DFT results

a free-standing (010) film of 6 cation layers cut from polar orthorhombic (Pca21) HfO2, polar axis c, with 1 HCl taken up on each face per 26 Å² cell by r²SCAN+rVV10 (remark: not checked against measurements) -> mean cation Bader charge Q_B in cation layer 1 from the surface, averaged over the upper and lower faces 2.60 e, mean cation Bader charge Q_B in cation layer 2 from the surface, averaged over the upper and lower faces 2.65 e, mean cation Bader charge Q_B in cation layer 3 from the surface, averaged over the upper and lower faces 2.66 e